Calculated properties

| Compound | Case | Functional | Remark | Calculated gap between the doped cell's filled and empty bands (at the sampled k-points) [eV] |
|---|---|---|---|---|
| β-Ga2O3 (C2/m) with La on 1.67% of the Ga sites (6.3×10²⁰ cm⁻³) | periodic array of neutral dopants, site beside 6 O, at the undoped r2SCAN lattice, no spin-orbit coupling | LAK on r2SCAN geometries | not checked against measurements; other states lie between the host-like edges | 3.214 |